- MgSeO4 (space group Pnma): r²SCAN mh* along a 1.9 m₀, effective mass of holes in the c direction 2.2 m₀, hole effective mass along b 7.5 m₀
- CePbBa2O6 (space group P21/c): r²SCAN average Bader volume per Ba atom 23.9 Å^3, average Bader volume per Pb atom 13.6 Å^3, average Bader volume per Ce atom 15.1 Å^3, average Bader volume per O atom 14.7 Å^3
- CoMnNbHf (space group F-43m): r²SCAN magnitude of the spin contribution to the cobalt magnetic moment in the presence of SOC 1.43 μB, spin contribution to the total magnetic moment with SOC 1.17 μB per formula unit
- UCs2O2Cl4 (space group C2/m): r2SCAN+rVV10 E(VB) − E(VB−1) 0.02 eV
- YRh2Si2 (space group P4/nmm): r²SCAN volume-normalized absorption cross section of a small nanosphere in water (400–700 nm) 21 μm²/μm³, volume-normalized absorption cross section of a small nanosphere in water (700–1350 nm) 6.5 μm²/μm³
- CeBa2K3O6 (space group C2/m): r²SCAN Fermi-level DOS projected onto Ba 5d orbitals (per eV per Ba atom) 0.074, Fermi-level DOS projected onto Ce 5d orbitals (per eV per Ce atom) 0.028, Fermi-level DOS projected onto Ce 4f orbitals (per eV per Ce atom) 0.45, Fermi-level DOS projected onto O 2p orbitals (per eV per O atom) 1.55
- Ir3NiCa2Sb4 (space group P-4m2): r²SCAN Fermi-level DOS projected onto Ca 3d orbitals (per eV per Ca atom) 0.31, Fermi-level DOS projected onto Ni 3d orbitals (per eV per Ni atom) 0.80, Fermi-level DOS projected onto Ir 5d orbitals (per eV per Ir atom) 0.57, Fermi-level DOS projected onto Sb 5s orbitals (per eV per Sb atom) 0.027, Fermi-level DOS projected onto Sb 5p orbitals (per eV per Sb atom) 0.35
- SnMnLaBaO6 (space group Cm): r2SCAN + SOC magnetic anisotropy energy density 0.81 MJ/m³, MAE 0.68 meV per magnetic atom, magnetocrystalline anisotropy field μ₀H_A 5.8 T, magnetic hardness parameter κ 2.89, BH_max limit 24 kJ/m³, spin-only saturation magnetization μ₀M_s 0.35 T
- In2RhBa2 (space group C2/m): r²SCAN electronic density of states at the Fermi level N(EF) 0.63 per eV per atom
- ScYSe3 (space group R3): r2SCAN+rVV10 electron DOS effective mass 5.7 m₀, CB effective density of states at 300 K 3.4e+20 cm^-3, gap to the next-higher conduction band 0.36 eV, hole effective mass mh* 0.65 m₀, density-of-states mass md* for holes 0.89 m₀, Nv at 300 K 2.1e+19 cm^-3
- ZnAgMgSr (space group R3m): r²SCAN mean atomic volume 26.0 Å3/atom
- Al5GaAg (space group P4/mmm): r²SCAN width of the energy range where the principal components of Re ε differ in sign 0.00 eV, absorptive part ε2 of the interband dielectric function averaged from 800 to 2500 nm 57